A (100)-oriented film of As2 Co1 La1 Ni1 (~8 Å thick, outermost La replaced by Ce) was studied in BLYP+U+SOC (remark: doubtful), where its work function φ equals 3.82 eV. Within r2SCAN+SOC, a neutral V(Pt) center (site 1 of 3) in tetragonal Mg4 Pt5 Y1 (P4/mmm, tetragonal) (supercell of 40 atoms) is found to have a density of states within about 0.4 eV of the Fermi energy of 0.320 states/eV per atom. monoclinic B1 C1 Ga2 Zr4 (P2/m, monoclinic) was studied in LDA, where its density of states within about 0.4 eV of the Fermi energy equals 0.503 states/eV per atom. The (11-20) surface of Ti4CuGaN2 (P-6m2) (4.4 Å film) was studied in LDA, where its calculated E_gap equals 0.00 eV. Within SevenNet-0 (machine-learned potential), a Mg(In) center in trigonal Ag1 In3 Ir1 Pd1 Y3 (P3, trigonal) (1 out of 9) is found to have a substitution energy of 0.19 eV. cubic Al1 Au1 Li1 Sc1 (F-43m, cubic) was studied in SCAN (remark: doubtful: it includes the strain energy of another functional's geometry), where its ΔEf equals -0.87 eV atom⁻¹. A (100) slab of tetragonal Ag2 Cu1 Se4 Sn1 (I-4, tetragonal) (14.7 Å thick film) was studied in GAM (remark: doubtful: it includes the strain energy of another functional's geometry), where its surface energy σ equals 0.37 J/m2. Within TM, a (110) slab of orthorhombic Ge1 Mo1 Pt2 Si2 (Pmc21, orthorhombic) (9.8 Å thick film) (remark: doubtful: it includes the strain energy of another functional's geometry) is found to have a surface energy σ of 2.19 J/m2. The (10-11) surface of CoNi (R-3m) (8.5 Å film) was studied in r2SCAN+rVV10, where its magnetic moment per atom equals 1.31 μB per atom. A sheet of V2Pt3Se5Te5 (Cm) (2 layers) was studied in r2SCAN+D3(BJ), where its nearest-neighbor distance averaged over all atoms equals 2.524 angstrom, its vertical height h between the lowest and highest atoms equals 9.424 angstrom and its average spacing between adjacent layers equals 5.938 angstrom. CaGa2As2O7 (R32) was studied in PBEsol, where its atomic volume equals 15.2 Å³ per atom. The (100) surface of LaPtAuAl5 (Imm2) (8.3 Å film) was studied in PBEsol, where its surface energy σ equals 1.33 J/m2. A C(N) center in trigonal Hf1 Mo1 N1 (P3m1, trigonal) (1 out of 9) was studied in r2SCAN, where its density of states within about 0.4 eV of the Fermi energy equals 0.350 states/eV per atom. Within LDA, a (110) slab of Heusler NbNi2Ga (Fm-3m, cubic) (4.2 Å thick film) (remark: doubtful: it includes the strain energy of another functional's geometry) is found to have a surface energy σ of 2.17 J/m2. Within HSE06, a (001) slab of tetragonal Hf4 N4 Sc1 (I4/m, tetragonal) (4.5 Å thick film) is found to have a calculated E_gap of 0.00 eV. A Li(Zn) center in cubic Zn3N2 (1 out of 24) was studied in vdW-DF-cx (remark: doubtful: it includes the strain energy of another functional's geometry), where its substitution energy equals -0.50 eV.